DFT results

Crystal, Case, Method, Remark, "Infrared intensity I⊥ (per cell, field perpendicular to the surface plane) [km/mol]"
bare ruthenium (0001) substrate, "band of the twist of CH2 bonded to C and S (mixed with the rock of CH3 bonded to C; one mode per cell) at the reacting site after the step EtSH → SEt* + H* (EtSH dissociates at a bond to H), slab model with a cell area of 1.0 nm²", rev-vdW-DF2, not checked against measurements; the product may have lower forms, 0.0